Computed values

Within r2SCAN+rVV10, C₇H₅Bi (No. 7) is found to have a heat of formation of 0.37 eV per atom.